Calculated properties

[r2SCAN+rVV10] α-cristobalite SiO2(101) with 4.9 single silanols per nm², band of the O-H stretch of hydrogen-bonded OH bonded to Hf and Si (one mode per cell) at the reacting site before the step O-HfCl3* + H2O → O-HfCl2(OH)* + HCl (earlier: HfCl4 binds at O-H and loses Cl as HCl), 1.6 nm² cell (remark: not checked against measurements): IR intensity per cell with the field normal to the surface = 0.2 km/mol
[rev-vdW-DF2] Si(100)-(2×1) with coadsorbed NH2 and H (one pair per dimer, all NH2 along one edge of the dimer row), band of the rock of NH2 bonded to Si (2 modes per cell) at the reacting site after the step N-H* + HfCl4 → N-HfCl3* + HCl, lateral cell size 1.2 nm² (remark: not checked against measurements; the product may have lower forms): IR intensity per cell with the field normal to the surface = 0.9 km/mol